InAl2N3 (Cc), (010) surface, 9.7 Å film / r2SCAN+D3(BJ) / surface energy γ: 2.30 J/m²
Ag3Cu7 (P4/mmm), (110) surface, 4.0 Å film / HSE12s (remark: doubtful: it includes the strain energy of another functional's geometry) / surface energy γ: 1.03 J/m²
Bi₂Ti (Fddd, orthorhombic), (010) surface plane, 7.6 Å slab / PET-OMat-S (machine-learned potential) / surface energy γ: 0.60 J/m²
HfSiTi (Pnma, orthorhombic), (010) surface plane, 3.6 Å slab / PBEsol / surface energy γ: 2.37 J/m²
Co₂Sc₂Si (Immm, orthorhombic), (100) surface plane, 5.6 Å slab / MACE-MPA-0 (machine-learned potential) / surface energy γ: 1.79 J/m²
Pt₈Sn (I4/mmm, tetragonal), (110) surface plane, 11.8 Å slab / PBEsol / surface energy γ: 2.22 J/m²
VP4 (C2/m), (001) surface, 9.8 Å film / r2SCAN / surface energy γ: 1.43 J/m²
ordered Cd₀.₂Hg₀.₄Zn₀.₄Te (C2, monoclinic), (100) surface plane, 10.0 Å slab / PBEsol / surface energy γ: 0.46 J/m²